ilmenite-type NaNbO3 (space group No. 148) by HSE06@PBE → calculated E_g 6.13 eV; vs experimental value: NaNbO3 (Pbcm): band gap = 3.26 eV
Ru3IrO8 (space group No. 65), -1% biaxial strain in the (010) plane by PBE → D(E) averaged from about 0.4 eV below to about 0.4 eV above E_F 0.573 states/eV per atom, energy relative to the unstrained structure 4.661 meV per atom, ⟨σ_∥⟩ (tension positive) -6.748 GPa
ordered In0.5Ga0.5S (space group No. 187), +1.5% biaxial strain in the (0001) plane by PBE+D3(BJ) (remark: doubtful) → average high-frequency dielectric constant 6.912, long-wavelength index of refraction (isotropic average) 2.629
MoSn2S6 (space group C2/m) by r2SCAN+rVV10 → magnetization M 0.19 μ_B/atom